First-principles data

compound, symmetry, case, theory, average volume per atom [Å³ per atom]
monoclinic NaReSiO6, P2/c, -, r2SCAN+rVV10, 13.0
orthorhombic Ca3SnO5, Cmc2_1, spin-unpolarized, r²SCAN, 13.4
cubic Y3InN4, Pm-3m, -, r²SCAN, 14.2
Bi2IrSe5, P21/m, -, r2SCAN+rVV10, 25.6
trigonal Ag3Ga2P3, P3, -, r2SCAN+rVV10, 19.1
Fe3Co2Al3, R3m, -, r²SCAN, 11.6
cubic Hf3Mn2GaN, Fd-3m, -, GGA-PBEsol, 14.3
Cu3VO6, P-1, -, r²SCAN, 11.9